* IrVO<sub>3</sub> [P4/nmm]: r2SCAN+U mass per unit volume 7.46 g/cc, ΔE vs. competing phases 220 meV atom⁻¹, electronic DOS g(E<sub>F</sub>) 0.42 per eV per atom